Within r2SCAN+rVV10, a (010) slab of boehmite (aluminium oxyhydroxide) (No. 36) is found to have a surface energy of 0.49 J/m². Measurements on AlO(OH) (boehmite, Cmcm) find a mean surface energy of 0.5 J/m² (surface enthalpy).
Within r2SCAN meta-GGA, Fe2TcAl (No. 225) is found to have a magnetisation with spins free to turn of 0.00 T and a lead of the lowest order, collinear or not, over parallel spins of 145 meV per magnetic atom.
Within r2SCAN meta-GGA, the YMn2B6(130) surface (No. 71) is found to have a surface energy of 2.46 J/m².
Within HSE06 hybrid DFT, rorisite (calcium fluorochloride) (No. 129) is found to have a calculated least direct gap of 7.29 eV.
Within r2SCAN meta-GGA, CoPt3O6 (No. 65) is found to have a largest atomic moment of 2.60 μB, a magnetisation of 0.00 T and a lead of parallel spins over the best other order of -6 meV per magnetic atom.
Na2Pb3S4 (C2/m) was studied in HSE06 hybrid DFT, where its calculated least direct gap equals 2.13 eV and its calculated band gap with spin-orbit coupling equals 1.77 eV.
Within r2SCAN+rVV10, hexagonal GeSb4Te7 (P-3m1) is found to have a net magnetic moment of 0.00 μB per atom.
Within r2SCAN meta-GGA, LiPtH3 (Pm-3m) is found to have a formation energy of -0.37 eV per atom.
Within the RPA on formation and cohesion (on r2SCAN's orbitals), Bi2Al2Te5 (No. 164) is found to have a cohesive energy by the RPA of 2.79 eV per atom and a formation energy by the RPA of -0.287 eV per atom.
the SrPd2As2(112) surface (No. 139) was studied in r2SCAN meta-GGA, where its surface energy equals 0.69 J/m².
Within r2SCAN meta-GGA, C15 TaV2 is found to have a density of 10.50 g/cm³, an energy above competing phases of 15 meV/atom, a cohesive energy of 5.85 eV/atom and a states at Fermi level of 1.72 per eV per atom.
Within r2SCAN meta-GGA, CuMg3O4 (No. 139) is found to have a volume of 9.2 Å³ per atom.
Within r2SCAN meta-GGA, the (110) surface of VWO4 (Pbcn) is found to have a work function of 4.79 eV.
ErCoB (No. 129) was studied in r2SCAN meta-GGA, where its shear modulus equals 73 GPa and its Young's modulus equals 175 GPa.
FeV2O6 (C2/c) was studied in PBEsol+DMFT at 600 K, where its magnetic ions' share of the states at the poorer edge of that gap equals 7 %.
Within HSE06 hybrid DFT, antifluorite Na2S (Fm-3m) is found to have a calculated least direct gap of 3.57 eV.
the ScMoSi(102) surface (No. 62) was studied in r2SCAN meta-GGA, where its surface energy equals 2.22 J/m².
Within HSE06 hybrid DFT, zincblende cadmium sulphide (No. 216) is found to have a calculated least direct gap of 2.14 eV. As measured, it has a band gap of 2.4 eV (zincblende, 300 K, direct).
Within r2SCAN+rVV10, PbSc3N2 (No. 194) is found to have a volume of 15.2 Å³ per atom.
Mg8PdPt2 (No. 71) was studied in r2SCAN meta-GGA, where its formation energy equals -0.56 eV per atom.
the Cs2RbAu3As2(0001) surface (No. 166) was studied in r2SCAN+rVV10, where its surface energy equals 0.27 J/m².
Within r2SCAN meta-GGA, the (110) surface of InSn3Te4 (P4/mmm) is found to have a surface energy of 0.19 J/m².
Within r2SCAN meta-GGA, the NiAs-type titanium monoantimonide(20-23) surface is found to have a surface energy of 1.07 J/m².
Sr2NbO4 (I4/mmm) was studied in r2SCAN+DMFT at 600 K, where its magnetic ions' share of the states at the poorer edge of the gap by DMFT, taken as 0 if there is no gap or a wide band sets it equals 0.00 %.
Within r2SCAN meta-GGA, HfTiC2 (R-3m) is found to have a shear modulus of 189 GPa and a Young's modulus of 453 GPa.
Co3Ga2Sn2 (No. 71) (double counting: fixed, bands: r2scan, kelvin: 600) was studied in r2SCAN+DMFT at 600 K with a fixed double counting, paramagnetic, where its paramagnet's gap by DMFT equals 0.0 eV, its paramagnet's largest lasting local moment along one axis by DMFT equals 0.28 μB and its largest instantaneous local moment along one axis by DMFT equals 1.37 μB.
Na2GaH5 (No. 141) was studied in HSE06 hybrid DFT, where its calculated least direct gap equals 5.24 eV.
Within r2SCAN meta-GGA, Ba3Lu2O6 (No. 139) is found to have a density of 7.15 g/cm³, an energy above competing phases of 20 meV/atom and a cohesive energy of 6.13 eV/atom.
Zr2N (No. 136) was studied in r2SCAN meta-GGA, where its density equals 6.74 g/cm³, its energy above competing phases equals -34 meV/atom, its cohesive energy equals 6.77 eV/atom and its states at Fermi level equals 0.43 per eV per atom.
Within HSE06 hybrid DFT, Sb2TeSe2 (No. 166) is found to have a calculated least direct gap of 0.76 eV.
Within r2SCAN meta-GGA, CeNi5 (No. 191) is found to have a net magnetic moment of 0.19 μB per atom.
Li4BeF6 (No. 2) was studied in r2SCAN meta-GGA, where its net magnetic moment equals 0.00 μB per atom.